Task: estimate the r2SCAN+SOC result for Ta₁₀Ge₇ (#162).
Answer: density of states within about 0.4 eV of the Fermi energy 0.428 states/eV per atom

Task: estimate the DFT (r2SCAN) result for Sn₃InAg₂Cu₂Ni₄ (#44).
Answer: density of states within about 0.4 eV of the Fermi energy 0.475 states/eV per atom and ΔH_mix relative to Ni₂CuAgIn₂ (Amm2) and Ni₂CuAgSn₂ (Amm2) -11.29 meV per atom

Task: estimate the DFT-LDA result for Ta3Ir5 (Cmmm).
Answer: density of states within about 0.4 eV of the Fermi energy 0.689 states/eV per atom

Task: estimate the hybrid DFT (HSE06) result for In₉Mg₂Sr (#123).
Answer: density of states within about 0.4 eV of the Fermi energy 0.396 states/eV per atom

Q: What does MVS give for a Zn_Ni center (site 2 of 5) in Ga₃Ni₁₂V (#123) (8.33% Zn-doped)?
A: The density of states within about 0.4 eV of the Fermi energy is 0.569 states/eV per atom, the total spin magnetic moment of the cell is 0.015 μB and the max. atomic spin moment ms is 0.135 μB.

Q: What does optB88-vdW give for a V_La (q = 0) center (next to 1 La, 12 Rh and 3 Sr) in Rh₈La₃Sr (#160) (periodic cell with 36 atoms)?
A: The density of states within about 0.4 eV of the Fermi energy is 0.920 states/eV per atom.

Task: estimate the DFT (PBEsol) result for a Mn_Ta center in NiV₃Ta₂ (#166) (substituted fraction x = 1/8).
Answer: density of states within about 0.4 eV of the Fermi energy 1.118 states/eV per atom, degree of spin polarisation around EF -1.28 %, total spin magnetic moment of the cell 2.518 μB and max. atomic spin moment ms 2.753 μB

Q: What does DFT-LDA give for Pd₃CoSi₄ (#6)?
A: The density of states within about 0.4 eV of the Fermi energy is 0.286 states/eV per atom.